Simulation summary

Within PBEsol, ordered Si₀.₇₅Sn₀.₂₅ (space group No. 225) is found to have a cell volume per atom of 17.6 Å^3/atom.
Ag₃Pt₃Si₂ (space group No. 47) was studied in MACE-MPA-0 (machine-learned potential), where its cell volume per atom equals 15.8 Å^3/atom.